Sc₄SiPS₂ (Cmme, no. 67) by r²SCAN (remark: doubtful: it includes the strain energy of another functional's geometry) -> energy per atom referenced to the I4̄m2 atomic arrangement 2.618 meV per atom